According to HSE06+MBD-FI, GeNF in P-3m1 (scheme: MBD-FI, parts: layers) has a HSE06+MBD-FI exfoliation energy of 11.7 meV/Å^2.
At the HSE06+MBD-FI (on r2SCAN+U+rVV10's structures) level, vanadium pentoxide in Pnma, orthorhombic (scheme: MBD-FI, parts: layers) shows a HSE06+MBD-FI exfoliation energy of 12.9 meV/Å^2.
At the HSE06+MBD-FI (on r2SCAN+rVV10's structures) level, vanadium disulfide in R-3m, rhombohedral (scheme: MBD-FI, parts: layers) shows a HSE06+MBD-FI exfoliation energy of 11.0 meV/Å^2.
At the HSE06+MBD-FI (on r2SCAN+rVV10's structures) level, TaHfSe4 in P2/m, monoclinic (scheme: MBD-FI, parts: layers) shows a HSE06+MBD-FI exfoliation energy of 18.4 meV/Å^2.
At the HSE06+MBD-FI (on r2SCAN+D4's structures) level, ScTe3 in P21/m, monoclinic (scheme: MBD-FI, parts: layers) shows a HSE06+MBD-FI exfoliation energy of 21.0 meV/Å^2.
According to HSE06+MBD-FI (on r2SCAN+rVV10's structures), VO2F·H2O in Pc, monoclinic (scheme: MBD-FI, parts: layers) has a HSE06+MBD-FI exfoliation energy of 42.7 meV/Å^2.